Relaxed structures from a DFT study of the reaction SiHCl2* → SiCl2* + H* (decomposition of an adsorbed fragment; the group's H moves to a surface Si atom that is three or more bonds from its site, and its Si atom bonds to a surface Si atom that is bonded to its site) at neighbouring atoms of two dimers in one row (Si-SiHCl2 and Si-H) on otherwise clean Si(001)-2×1

They can include metastable forms and reference structures, such as a clean host or a free molecule. Learned potentials proposed many of the starting structures, and made any amorphous part.

A slab (Cl2H34Si113), relaxed in r2SCAN+rVV10 with the first 64 atoms held:
149
Lattice="15.3748 0 0 0 15.3748 0 0 0 25" pbc="T T F"
H 1.922 0.789 6
H 5.766 0.789 6
H 9.609 0.789 6
H 13.453 0.789 6
H 1.922 3.055 6
H 5.766 3.055 6
H 9.609 3.055 6
H 13.453 3.055 6
H 1.922 4.633 6
H 5.766 4.633 6
H 9.609 4.633 6
H 13.453 4.633 6
H 1.922 6.899 6
H 5.766 6.899 6
H 9.609 6.899 6
H 13.453 6.899 6
H 1.922 8.476 6
H 5.766 8.476 6
H 9.609 8.476 6
H 13.453 8.476 6
H 1.922 10.742 6
H 5.766 10.742 6
H 9.609 10.742 6
H 13.453 10.742 6
H 1.922 12.32 6
H 5.766 12.32 6
H 9.609 12.32 6
H 13.453 12.32 6
H 1.922 14.586 6
H 5.766 14.586 6
H 9.609 14.586 6
H 13.453 14.586 6
Si 1.922 1.922 6.968
Si 5.766 1.922 6.968
Si 9.609 1.922 6.968
Si 13.453 1.922 6.968
Si 1.922 5.766 6.968
Si 5.766 5.766 6.968
Si 9.609 5.766 6.968
Si 13.453 5.766 6.968
Si 1.922 9.609 6.968
Si 5.766 9.609 6.968
Si 9.609 9.609 6.968
Si 13.453 9.609 6.968
Si 1.922 13.453 6.968
Si 5.766 13.453 6.968
Si 9.609 13.453 6.968
Si 13.453 13.453 6.968
Si 0 1.922 8.327
Si 3.844 1.922 8.327
Si 7.687 1.922 8.327
Si 11.531 1.922 8.327
Si 0 5.766 8.327
Si 3.844 5.766 8.327
Si 7.687 5.766 8.327
Si 11.531 5.766 8.327
Si 0 9.609 8.327
Si 3.844 9.609 8.327
Si 7.687 9.609 8.327
Si 11.531 9.609 8.327
Si 0 13.453 8.327
Si 3.844 13.453 8.327
Si 7.687 13.453 8.327
Si 11.531 13.453 8.327
Si 3.864 0.001 9.686
Si 7.628 -0.001 9.686
Si 11.545 0.001 9.687
Si 15.316 0.002 9.679
Si 3.901 3.841 9.677
Si 7.669 3.843 9.684
Si 11.588 3.845 9.687
Si 15.354 3.843 9.686
Si 3.863 7.687 9.684
Si 7.641 7.691 9.689
Si 11.555 7.689 9.685
Si 15.317 7.686 9.679
Si 3.904 11.532 9.679
Si 7.667 11.53 9.686
Si 11.584 11.529 9.687
Si 15.357 11.532 9.684
Si 1.893 0.001 10.94
Si 1.949 3.844 10.94
Si 1.894 7.687 10.94
Si 1.951 11.534 10.939
Si 9.582 -0.001 10.954
Si 9.632 3.848 10.951
Si 9.599 7.707 10.958
Si 9.63 11.528 10.954
Si 13.43 0.008 11.132
Si 5.786 3.832 11.129
Si 13.478 3.844 11.145
Si 5.744 7.689 11.134
Si 13.435 7.681 11.137
Si 5.785 11.536 11.136
Si 13.477 11.53 11.136
Si 5.74 15.371 11.145
Si 1.921 1.922 12.267
Si 9.605 1.925 12.281
Si 1.922 5.765 12.267
Si 9.642 5.778 12.261
Si 1.924 9.612 12.262
Si 9.608 9.621 12.295
Si 9.574 13.448 12.27
Si 1.925 13.455 12.268
Si 5.743 5.755 12.522
Si 5.753 9.61 12.538
Si 13.474 9.606 12.539
Si 13.473 13.46 12.53
Si 5.763 1.92 12.552
Si 13.454 1.92 12.554
Si 13.455 5.763 12.555
Si 5.771 13.452 12.555
Si 7.781 5.783 13.737
Si 0.109 1.814 13.805
Si 7.785 1.802 13.819
Si 3.735 2.028 13.803
Si 11.426 2.025 13.812
Si 3.734 5.655 13.801
Si 11.423 5.688 13.796
Si 0.11 5.873 13.805
Si 0.117 9.495 13.803
Si 7.782 9.622 13.773
Si 11.451 9.613 13.783
Si 3.733 9.715 13.795
Si 3.74 13.343 13.802
Si 11.44 13.42 13.758
Si 7.802 13.508 13.801
Si 0.112 13.562 13.804
Si 10.494 0.021 14.542
Si 0.995 3.844 14.538
Si 8.716 3.805 14.541
Si 2.861 7.686 14.539
Si 0.993 11.528 14.533
Si 2.853 15.371 14.538
Si 8.448 7.688 14.949
Si 10.836 7.662 14.916
Si 10.757 11.527 14.948
Si 8.356 11.552 14.995
Si 10.931 3.855 15.238
Si 8.278 15.345 15.247
Si 0.629 0 15.265
Si 3.22 3.843 15.265
Si 0.634 7.684 15.271
Si 3.216 11.526 15.258
H 7.842 11.551 16.392
Cl 5.533 8.184 16.926
Si 7.524 7.64 17.082
H 7.55 6.326 17.761
Cl 8.474 8.989 18.301

A slab (Cl2H34Si113), relaxed in r2SCAN+rVV10 with the first 64 atoms held:
149
Lattice="15.3748 0 0 0 15.3748 0 0 0 25" pbc="T T F"
H 1.922 0.789 6
H 5.766 0.789 6
H 9.609 0.789 6
H 13.453 0.789 6
H 1.922 3.055 6
H 5.766 3.055 6
H 9.609 3.055 6
H 13.453 3.055 6
H 1.922 4.633 6
H 5.766 4.633 6
H 9.609 4.633 6
H 13.453 4.633 6
H 1.922 6.899 6
H 5.766 6.899 6
H 9.609 6.899 6
H 13.453 6.899 6
H 1.922 8.476 6
H 5.766 8.476 6
H 9.609 8.476 6
H 13.453 8.476 6
H 1.922 10.742 6
H 5.766 10.742 6
H 9.609 10.742 6
H 13.453 10.742 6
H 1.922 12.32 6
H 5.766 12.32 6
H 9.609 12.32 6
H 13.453 12.32 6
H 1.922 14.586 6
H 5.766 14.586 6
H 9.609 14.586 6
H 13.453 14.586 6
Si 1.922 1.922 6.968
Si 5.766 1.922 6.968
Si 9.609 1.922 6.968
Si 13.453 1.922 6.968
Si 1.922 5.766 6.968
Si 5.766 5.766 6.968
Si 9.609 5.766 6.968
Si 13.453 5.766 6.968
Si 1.922 9.609 6.968
Si 5.766 9.609 6.968
Si 9.609 9.609 6.968
Si 13.453 9.609 6.968
Si 1.922 13.453 6.968
Si 5.766 13.453 6.968
Si 9.609 13.453 6.968
Si 13.453 13.453 6.968
Si 0 1.922 8.327
Si 3.844 1.922 8.327
Si 7.687 1.922 8.327
Si 11.531 1.922 8.327
Si 0 5.766 8.327
Si 3.844 5.766 8.327
Si 7.687 5.766 8.327
Si 11.531 5.766 8.327
Si 0 9.609 8.327
Si 3.844 9.609 8.327
Si 7.687 9.609 8.327
Si 11.531 9.609 8.327
Si 0 13.453 8.327
Si 3.844 13.453 8.327
Si 7.687 13.453 8.327
Si 11.531 13.453 8.327
Si 3.864 0 9.69
Si 7.627 0 9.688
Si 11.541 0.003 9.691
Si 15.311 0.001 9.682
Si 3.898 3.84 9.674
Si 7.664 3.845 9.681
Si 11.592 3.844 9.681
Si 15.358 3.842 9.68
Si 3.86 7.688 9.682
Si 7.631 7.69 9.683
Si 11.555 7.69 9.682
Si 15.315 7.689 9.679
Si 3.907 11.533 9.678
Si 7.679 11.524 9.699
Si 11.59 11.527 9.69
Si 15.361 11.533 9.683
Si 1.891 -0.001 10.941
Si 1.949 3.841 10.939
Si 9.633 3.834 10.937
Si 1.892 7.688 10.94
Si 9.592 7.708 10.94
Si 1.955 11.536 10.939
Si 9.649 11.522 10.977
Si 9.576 15.366 10.959
Si 13.424 0.002 11.139
Si 5.779 3.828 11.124
Si 13.483 3.838 11.133
Si 5.738 7.695 11.133
Si 13.431 7.694 11.137
Si 5.785 11.542 11.137
Si 13.485 11.542 11.137
Si 5.741 15.367 11.151
Si 9.625 5.775 12.23
Si 1.918 1.921 12.267
Si 9.603 1.927 12.284
Si 1.919 5.764 12.263
Si 1.923 9.612 12.261
Si 9.602 9.585 12.32
Si 1.923 13.454 12.273
Si 9.586 13.451 12.288
Si 5.724 5.754 12.508
Si 13.472 5.763 12.528
Si 5.744 9.619 12.537
Si 13.474 9.62 12.54
Si 13.449 13.46 12.549
Si 5.76 1.922 12.554
Si 13.451 1.923 12.551
Si 5.781 13.45 12.569
Si 7.766 5.771 13.701
Si 0.103 1.816 13.805
Si 7.779 1.804 13.825
Si 3.731 2.029 13.803
Si 11.424 2.034 13.806
Si 3.726 5.655 13.802
Si 11.441 5.655 13.759
Si 0.11 5.872 13.803
Si 0.117 9.506 13.8
Si 3.729 9.72 13.8
Si 7.763 9.665 13.779
Si 11.476 9.764 13.832
Si 3.742 13.343 13.805
Si 11.42 13.368 13.797
Si 7.816 13.488 13.815
Si 0.102 13.563 13.804
Si 10.524 0.007 14.532
Si 0.993 3.842 14.538
Si 2.854 7.689 14.535
Si 0.991 11.537 14.54
Si 2.852 15.37 14.537
Si 8.698 3.812 14.56
Si 10.747 7.714 14.566
Si 8.391 7.694 14.899
Si 8.436 11.552 15.021
Si 10.866 11.566 15.238
Si 8.306 15.345 15.232
Si 0.628 0.001 15.263
Si 3.218 3.843 15.268
Si 10.933 3.862 15.259
Si 0.625 7.688 15.264
Si 3.215 11.531 15.265
H 7.809 11.523 16.377
Cl 5.555 7.9 16.982
Si 7.568 7.449 17.064
Cl 7.779 5.489 17.657
H 8.156 8.289 18.127

A slab (Cl2H34Si113), relaxed in r2SCAN+rVV10 with the first 64 atoms held:
149
Lattice="15.3748 0 0 0 15.3748 0 0 0 25" pbc="T T F"
H 1.922 0.789 6
H 5.766 0.789 6
H 9.609 0.789 6
H 13.453 0.789 6
H 1.922 3.055 6
H 5.766 3.055 6
H 9.609 3.055 6
H 13.453 3.055 6
H 1.922 4.633 6
H 5.766 4.633 6
H 9.609 4.633 6
H 13.453 4.633 6
H 1.922 6.899 6
H 5.766 6.899 6
H 9.609 6.899 6
H 13.453 6.899 6
H 1.922 8.476 6
H 5.766 8.476 6
H 9.609 8.476 6
H 13.453 8.476 6
H 1.922 10.742 6
H 5.766 10.742 6
H 9.609 10.742 6
H 13.453 10.742 6
H 1.922 12.32 6
H 5.766 12.32 6
H 9.609 12.32 6
H 13.453 12.32 6
H 1.922 14.586 6
H 5.766 14.586 6
H 9.609 14.586 6
H 13.453 14.586 6
Si 1.922 1.922 6.968
Si 5.766 1.922 6.968
Si 9.609 1.922 6.968
Si 13.453 1.922 6.968
Si 1.922 5.766 6.968
Si 5.766 5.766 6.968
Si 9.609 5.766 6.968
Si 13.453 5.766 6.968
Si 1.922 9.609 6.968
Si 5.766 9.609 6.968
Si 9.609 9.609 6.968
Si 13.453 9.609 6.968
Si 1.922 13.453 6.968
Si 5.766 13.453 6.968
Si 9.609 13.453 6.968
Si 13.453 13.453 6.968
Si 0 1.922 8.327
Si 3.844 1.922 8.327
Si 7.687 1.922 8.327
Si 11.531 1.922 8.327
Si 0 5.766 8.327
Si 3.844 5.766 8.327
Si 7.687 5.766 8.327
Si 11.531 5.766 8.327
Si 0 9.609 8.327
Si 3.844 9.609 8.327
Si 7.687 9.609 8.327
Si 11.531 9.609 8.327
Si 0 13.453 8.327
Si 3.844 13.453 8.327
Si 7.687 13.453 8.327
Si 11.531 13.453 8.327
Si 3.865 0.001 9.688
Si 7.628 -0.001 9.688
Si 11.542 0.002 9.69
Si 15.315 0.002 9.679
Si 3.9 3.841 9.677
Si 7.669 3.842 9.683
Si 11.59 3.843 9.686
Si 15.354 3.843 9.686
Si 3.863 7.687 9.683
Si 7.641 7.691 9.688
Si 11.558 7.69 9.683
Si 15.317 7.686 9.679
Si 3.903 11.532 9.679
Si 7.666 11.53 9.685
Si 11.583 11.529 9.687
Si 15.356 11.532 9.684
Si 1.893 0.001 10.94
Si 1.95 3.843 10.94
Si 9.634 3.844 10.947
Si 1.894 7.686 10.939
Si 1.949 11.534 10.938
Si 9.578 0.001 10.96
Si 9.602 7.706 10.952
Si 9.628 11.528 10.954
Si 13.429 0.009 11.133
Si 5.785 3.831 11.128
Si 13.478 3.844 11.146
Si 5.744 7.689 11.132
Si 13.436 7.68 11.137
Si 5.784 11.537 11.136
Si 13.476 11.53 11.137
Si 5.741 15.372 11.148
Si 9.649 5.776 12.25
Si 1.921 1.922 12.267
Si 9.604 1.93 12.29
Si 1.924 5.764 12.267
Si 1.923 9.612 12.261
Si 9.607 9.617 12.292
Si 9.572 13.447 12.274
Si 1.924 13.455 12.267
Si 5.742 5.754 12.518
Si 5.75 9.61 12.536
Si 13.474 9.604 12.538
Si 13.473 13.461 12.529
Si 5.765 1.922 12.557
Si 13.452 1.921 12.555
Si 13.455 5.763 12.555
Si 5.771 13.452 12.558
Si 7.79 5.779 13.713
Si 0.108 1.815 13.805
Si 7.784 1.812 13.831
Si 3.735 2.03 13.805
Si 11.427 2.035 13.818
Si 3.736 5.654 13.801
Si 11.42 5.68 13.795
Si 0.111 5.873 13.804
Si 0.117 9.494 13.803
Si 7.779 9.621 13.77
Si 11.448 9.61 13.781
Si 3.731 9.715 13.793
Si 3.739 13.344 13.802
Si 11.439 13.426 13.758
Si 7.801 13.509 13.808
Si 0.111 13.562 13.804
Si 10.498 0.03 14.545
Si 0.996 3.844 14.538
Si 2.863 7.684 14.538
Si 0.992 11.528 14.533
Si 2.853 15.373 14.538
Si 8.715 3.816 14.567
Si 8.439 7.681 14.937
Si 10.83 7.656 14.912
Si 10.764 11.528 14.946
Si 8.365 11.547 14.992
Si 8.284 15.349 15.248
Si 0.629 0.001 15.265
Si 3.221 3.844 15.268
Si 10.941 3.859 15.26
Si 0.636 7.683 15.271
Si 3.215 11.526 15.258
H 7.858 11.523 16.395
Cl 5.476 7.996 16.909
Si 7.468 7.457 17.042
Cl 7.569 5.482 17.624
H 8.041 8.256 18.145

A slab (Cl2H34Si113), relaxed in r2SCAN+rVV10 with the first 64 atoms held:
149
Lattice="15.3748 0 0 0 15.3748 0 0 0 25" pbc="T T F"
H 1.922 0.789 6
H 5.766 0.789 6
H 9.609 0.789 6
H 13.453 0.789 6
H 1.922 3.055 6
H 5.766 3.055 6
H 9.609 3.055 6
H 13.453 3.055 6
H 1.922 4.633 6
H 5.766 4.633 6
H 9.609 4.633 6
H 13.453 4.633 6
H 1.922 6.899 6
H 5.766 6.899 6
H 9.609 6.899 6
H 13.453 6.899 6
H 1.922 8.476 6
H 5.766 8.476 6
H 9.609 8.476 6
H 13.453 8.476 6
H 1.922 10.742 6
H 5.766 10.742 6
H 9.609 10.742 6
H 13.453 10.742 6
H 1.922 12.32 6
H 5.766 12.32 6
H 9.609 12.32 6
H 13.453 12.32 6
H 1.922 14.586 6
H 5.766 14.586 6
H 9.609 14.586 6
H 13.453 14.586 6
Si 1.922 1.922 6.968
Si 5.766 1.922 6.968
Si 9.609 1.922 6.968
Si 13.453 1.922 6.968
Si 1.922 5.766 6.968
Si 5.766 5.766 6.968
Si 9.609 5.766 6.968
Si 13.453 5.766 6.968
Si 1.922 9.609 6.968
Si 5.766 9.609 6.968
Si 9.609 9.609 6.968
Si 13.453 9.609 6.968
Si 1.922 13.453 6.968
Si 5.766 13.453 6.968
Si 9.609 13.453 6.968
Si 13.453 13.453 6.968
Si 0 1.922 8.327
Si 3.844 1.922 8.327
Si 7.687 1.922 8.327
Si 11.531 1.922 8.327
Si 0 5.766 8.327
Si 3.844 5.766 8.327
Si 7.687 5.766 8.327
Si 11.531 5.766 8.327
Si 0 9.609 8.327
Si 3.844 9.609 8.327
Si 7.687 9.609 8.327
Si 11.531 9.609 8.327
Si 0 13.453 8.327
Si 3.844 13.453 8.327
Si 7.687 13.453 8.327
Si 11.531 13.453 8.327
Si 3.871 0.003 9.686
Si 7.645 -0.001 9.69
Si 11.569 -0.001 9.676
Si 15.331 0.002 9.67
Si 3.892 3.845 9.677
Si 7.648 3.844 9.678
Si 11.567 3.842 9.696
Si 15.341 3.843 9.693
Si 3.878 7.686 9.69
Si 7.659 7.694 9.706
Si 11.568 7.692 9.684
Si 15.332 7.686 9.672
Si 3.888 11.53 9.673
Si 7.65 11.528 9.676
Si 11.573 11.529 9.691
Si 15.341 11.531 9.688
Si 1.902 0.004 10.94
Si 9.616 0.006 10.944
Si 1.941 3.847 10.942
Si 9.596 3.855 10.95
Si 1.904 7.685 10.939
Si 1.937 11.532 10.937
Si 9.604 11.515 10.941
Si 9.632 7.705 10.98
Si 5.752 0.013 11.142
Si 13.455 0.005 11.118
Si 5.77 3.852 11.132
Si 13.457 7.676 11.121
Si 5.768 11.52 11.123
Si 13.456 3.842 11.155
Si 5.758 7.678 11.152
Si 13.459 11.524 11.152
Si 9.616 13.44 12.244
Si 1.92 1.924 12.268
Si 9.607 1.924 12.278
Si 1.923 5.767 12.272
Si 9.595 5.768 12.281
Si 1.921 9.611 12.259
Si 9.601 9.643 12.327
Si 1.919 13.454 12.262
Si 5.76 1.937 12.548
Si 5.748 9.608 12.545
Si 13.473 9.583 12.539
Si 5.728 13.449 12.514
Si 13.471 13.468 12.528
Si 13.454 1.907 12.551
Si 5.78 5.757 12.564
Si 13.452 5.772 12.55
Si 7.76 13.425 13.731
Si 0.106 1.811 13.803
Si 11.426 1.807 13.804
Si 3.735 2.039 13.804
Si 7.779 2.054 13.813
Si 3.743 5.657 13.8
Si 7.819 5.717 13.799
Si 0.105 5.879 13.805
Si 11.422 5.865 13.796
Si 11.477 9.441 13.832
Si 0.116 9.483 13.803
Si 7.766 9.58 13.797
Si 3.725 9.712 13.791
Si 3.726 13.339 13.8
Si 0.109 13.563 13.799
Si 11.442 13.555 13.762
Si 2.861 0.004 14.533
Si 8.686 0.037 14.526
Si 0.981 3.847 14.536
Si 10.542 3.843 14.524
Si 2.86 7.681 14.542
Si 0.98 11.524 14.527
Si 10.742 11.491 14.554
Si 8.47 7.661 14.978
Si 8.395 11.525 14.964
Si 8.323 3.874 15.228
Si 10.905 15.353 15.244
Si 3.205 3.851 15.261
Si 10.893 7.649 15.279
Si 0.633 7.682 15.28
Si 3.202 11.521 15.254
Si 0.639 15.373 15.259
H 8.036 11.613 16.404
Cl 5.455 8.236 16.838
Si 7.449 7.698 17.07
H 7.442 6.429 17.827
Cl 8.334 9.112 18.276

A slab (Cl2H34Si113), relaxed in r2SCAN+rVV10 with the first 64 atoms held:
149
Lattice="15.3748 0 0 0 15.3748 0 0 0 25" pbc="T T F"
H 1.922 0.789 6
H 5.766 0.789 6
H 9.609 0.789 6
H 13.453 0.789 6
H 1.922 3.055 6
H 5.766 3.055 6
H 9.609 3.055 6
H 13.453 3.055 6
H 1.922 4.633 6
H 5.766 4.633 6
H 9.609 4.633 6
H 13.453 4.633 6
H 1.922 6.899 6
H 5.766 6.899 6
H 9.609 6.899 6
H 13.453 6.899 6
H 1.922 8.476 6
H 5.766 8.476 6
H 9.609 8.476 6
H 13.453 8.476 6
H 1.922 10.742 6
H 5.766 10.742 6
H 9.609 10.742 6
H 13.453 10.742 6
H 1.922 12.32 6
H 5.766 12.32 6
H 9.609 12.32 6
H 13.453 12.32 6
H 1.922 14.586 6
H 5.766 14.586 6
H 9.609 14.586 6
H 13.453 14.586 6
Si 1.922 1.922 6.968
Si 5.766 1.922 6.968
Si 9.609 1.922 6.968
Si 13.453 1.922 6.968
Si 1.922 5.766 6.968
Si 5.766 5.766 6.968
Si 9.609 5.766 6.968
Si 13.453 5.766 6.968
Si 1.922 9.609 6.968
Si 5.766 9.609 6.968
Si 9.609 9.609 6.968
Si 13.453 9.609 6.968
Si 1.922 13.453 6.968
Si 5.766 13.453 6.968
Si 9.609 13.453 6.968
Si 13.453 13.453 6.968
Si 0 1.922 8.327
Si 3.844 1.922 8.327
Si 7.687 1.922 8.327
Si 11.531 1.922 8.327
Si 0 5.766 8.327
Si 3.844 5.766 8.327
Si 7.687 5.766 8.327
Si 11.531 5.766 8.327
Si 0 9.609 8.327
Si 3.844 9.609 8.327
Si 7.687 9.609 8.327
Si 11.531 9.609 8.327
Si 0 13.453 8.327
Si 3.844 13.453 8.327
Si 7.687 13.453 8.327
Si 11.531 13.453 8.327
Si 3.871 0.003 9.685
Si 15.331 0.002 9.67
Si 3.892 3.845 9.678
Si 7.649 3.845 9.68
Si 11.565 3.843 9.698
Si 15.34 3.843 9.695
Si 3.878 7.685 9.69
Si 7.659 7.693 9.706
Si 11.569 7.691 9.683
Si 15.332 7.685 9.672
Si 3.888 11.53 9.672
Si 7.65 11.529 9.675
Si 11.575 11.53 9.689
Si 15.34 11.531 9.688
Si 7.645 15.373 9.69
Si 11.57 15.373 9.676
Si 1.902 0.005 10.94
Si 9.617 0.001 10.942
Si 1.941 3.848 10.943
Si 1.904 7.685 10.939
Si 1.937 11.533 10.936
Si 9.605 11.514 10.938
Si 9.594 3.856 10.956
Si 9.632 7.698 10.978
Si 5.752 0.012 11.141
Si 13.455 0.007 11.118
Si 5.771 3.854 11.134
Si 13.457 7.676 11.121
Si 5.768 11.521 11.121
Si 13.454 3.845 11.158
Si 5.758 7.677 11.152
Si 13.46 11.524 11.152
Si 9.615 13.436 12.247
Si 1.92 1.925 12.268
Si 9.61 1.918 12.274
Si 1.923 5.768 12.274
Si 9.591 5.768 12.294
Si 1.921 9.613 12.257
Si 9.607 9.639 12.313
Si 1.918 13.455 12.261
Si 5.758 1.936 12.546
Si 5.748 9.608 12.54
Si 13.473 9.584 12.538
Si 5.729 13.448 12.514
Si 13.473 13.469 12.528
Si 13.454 1.908 12.551
Si 5.78 5.757 12.569
Si 13.448 5.775 12.555
Si 7.758 13.424 13.736
Si 0.107 1.812 13.803
Si 11.425 1.809 13.801
Si 3.735 2.039 13.805
Si 7.78 2.049 13.805
Si 3.742 5.657 13.803
Si 7.814 5.716 13.816
Si 0.104 5.881 13.807
Si 11.42 5.873 13.807
Si 11.475 9.444 13.825
Si 0.116 9.486 13.802
Si 7.773 9.575 13.778
Si 3.725 9.712 13.788
Si 3.726 13.34 13.798
Si 0.11 13.565 13.8
Si 11.445 13.563 13.764
Si 2.861 0.004 14.532
Si 8.687 0.036 14.528
Si 0.981 3.848 14.537
Si 10.542 3.845 14.525
Si 2.862 7.681 14.544
Si 0.984 11.525 14.525
Si 10.747 11.498 14.545
Si 8.467 7.669 14.982
Si 8.399 11.517 14.952
Si 8.327 3.861 15.222
Si 10.907 15.358 15.246
Si 0.64 0 15.26
Si 3.204 3.85 15.263
Si 0.634 7.685 15.279
Si 10.892 7.662 15.288
Si 3.206 11.521 15.253
H 8.048 11.576 16.398
Cl 5.45 8.326 16.826
Si 7.467 7.889 17.074
H 8.007 9.007 17.879
Cl 7.616 6.196 18.22

A slab (Cl2H34Si113), relaxed in r2SCAN+rVV10 with the first 64 atoms held:
149
Lattice="15.3748 0 0 0 15.3748 0 0 0 25" pbc="T T F"
H 1.922 0.789 6
H 5.766 0.789 6
H 9.609 0.789 6
H 13.453 0.789 6
H 1.922 3.055 6
H 5.766 3.055 6
H 9.609 3.055 6
H 13.453 3.055 6
H 1.922 4.633 6
H 5.766 4.633 6
H 9.609 4.633 6
H 13.453 4.633 6
H 1.922 6.899 6
H 5.766 6.899 6
H 9.609 6.899 6
H 13.453 6.899 6
H 1.922 8.476 6
H 5.766 8.476 6
H 9.609 8.476 6
H 13.453 8.476 6
H 1.922 10.742 6
H 5.766 10.742 6
H 9.609 10.742 6
H 13.453 10.742 6
H 1.922 12.32 6
H 5.766 12.32 6
H 9.609 12.32 6
H 13.453 12.32 6
H 1.922 14.586 6
H 5.766 14.586 6
H 9.609 14.586 6
H 13.453 14.586 6
Si 1.922 1.922 6.968
Si 5.766 1.922 6.968
Si 9.609 1.922 6.968
Si 13.453 1.922 6.968
Si 1.922 5.766 6.968
Si 5.766 5.766 6.968
Si 9.609 5.766 6.968
Si 13.453 5.766 6.968
Si 1.922 9.609 6.968
Si 5.766 9.609 6.968
Si 9.609 9.609 6.968
Si 13.453 9.609 6.968
Si 1.922 13.453 6.968
Si 5.766 13.453 6.968
Si 9.609 13.453 6.968
Si 13.453 13.453 6.968
Si 0 1.922 8.327
Si 3.844 1.922 8.327
Si 7.687 1.922 8.327
Si 11.531 1.922 8.327
Si 0 5.766 8.327
Si 3.844 5.766 8.327
Si 7.687 5.766 8.327
Si 11.531 5.766 8.327
Si 0 9.609 8.327
Si 3.844 9.609 8.327
Si 7.687 9.609 8.327
Si 11.531 9.609 8.327
Si 0 13.453 8.327
Si 3.844 13.453 8.327
Si 7.687 13.453 8.327
Si 11.531 13.453 8.327
Si 3.871 0.003 9.686
Si 7.645 -0.001 9.691
Si 15.331 0.002 9.67
Si 3.892 3.845 9.678
Si 7.648 3.845 9.679
Si 11.565 3.842 9.697
Si 15.339 3.842 9.693
Si 3.878 7.686 9.69
Si 7.658 7.694 9.706
Si 11.569 7.692 9.683
Si 15.332 7.686 9.672
Si 3.888 11.53 9.672
Si 7.649 11.529 9.674
Si 11.575 11.53 9.69
Si 15.343 11.53 9.689
Si 11.569 15.373 9.677
Si 1.902 0.001 10.94
Si 9.616 0.004 10.946
Si 1.939 3.841 10.938
Si 1.904 7.682 10.939
Si 1.94 11.526 10.94
Si 9.604 11.514 10.938
Si 9.595 3.854 10.953
Si 9.632 7.696 10.978
Si 5.752 0.015 11.142
Si 13.454 0.008 11.119
Si 5.77 3.856 11.133
Si 13.457 7.677 11.121
Si 5.768 11.524 11.121
Si 13.454 3.845 11.157
Si 5.758 7.677 11.152
Si 13.461 11.526 11.152
Si 9.614 13.436 12.247
Si 1.919 1.921 12.269
Si 9.606 1.921 12.278
Si 1.92 5.76 12.266
Si 9.592 5.764 12.289
Si 1.924 9.604 12.265
Si 9.603 9.637 12.314
Si 1.919 13.451 12.26
Si 5.758 1.94 12.548
Si 5.748 9.611 12.539
Si 13.477 9.586 12.537
Si 5.729 13.451 12.514
Si 13.474 13.47 12.528
Si 13.452 1.91 12.551
Si 5.779 5.759 12.569
Si 13.448 5.775 12.553
Si 7.757 13.429 13.737
Si 0.105 1.81 13.803
Si 11.423 1.819 13.803
Si 3.734 2.045 13.806
Si 7.778 2.059 13.811
Si 3.736 5.659 13.79
Si 7.816 5.718 13.808
Si 0.105 5.879 13.801
Si 11.42 5.873 13.805
Si 0.117 9.483 13.807
Si 11.477 9.451 13.819
Si 7.768 9.578 13.782
Si 3.732 9.715 13.8
Si 3.726 13.346 13.798
Si 0.112 13.563 13.8
Si 11.445 13.568 13.764
Si 2.86 0.01 14.532
Si 8.683 0.043 14.528
Si 0.981 3.846 14.533
Si 10.534 3.853 14.533
Si 2.863 7.683 14.545
Si 0.983 11.524 14.53
Si 10.747 11.502 14.543
Si 8.463 7.669 14.98
Si 8.4 11.521 14.952
Si 8.316 3.874 15.236
Si 10.903 15.365 15.242
Si 0.638 -0.001 15.261
Si 3.202 3.858 15.26
Si 0.634 7.679 15.28
Si 10.887 7.669 15.276
Si 3.207 11.53 15.257
H 8.054 11.58 16.399
Cl 5.466 6.99 16.824
Si 7.405 7.693 17.058
H 7.27 9.022 17.696
Cl 8.368 6.476 18.401
